tetragonal Br2Cl4Rb2Ti (space group I4/mmm) / MS1 / ΔH_f -1.9 eV per atom
CaAg3Ga2 (space group Cmmm), +1% biaxial strain in the (001) plane / HSE06 / DOS within ~0.2 eV of E_F 0.279 states/eV per atom / E(ε) − E(0) 1.633 meV/atom / average of the two in-plane principal stresses (tension taken as positive) 1.262 GPa
HfAuCuZn (space group F-43m) / HSE06 / DOS within ~0.2 eV of E_F 0.274 states/eV per atom / mean Fermi speed 6.868 10⁵ m/s / arithmetic mean of the Voigt and Reuss shear moduli 32.66 GPa / aggregate Young's modulus Y (VRH) 90.89 GPa / second-order elastic constant C11 156.9 GPa / second-order elastic constant C12 130.4 GPa
K4GaBr5 (space group I4), +1% biaxial strain in the (001) plane / HSE06 / calculated band gap 4.4 eV